Calculated properties

Cd₂La₂PSbO₂ (No. 99), Si atom occupying a Sb lattice site, 1-in-4 replacement; AM05; calculated largest gap near E_F 0.759 eV; calculated E_LUMO − E_HOMO 0.000 eV
CrNb₂ (No. 139), neutral antisite Nb on the Cr sublattice, in the chromium-rich limit, using a cell of 27 atoms; r2SCAN+rVV10; E_form -0.18 eV
Sn₂GaAu₂ (No. 36); r2SCAN+rVV10; mean atomic volume 23.6 Å3/atom
η2-CuAl (No. 12), Pd atom occupying an Al lattice site (next to 5 Al and 6 Cu), 1-in-15 replacement; DFT-PBEsol; substitutional energy -0.52 eV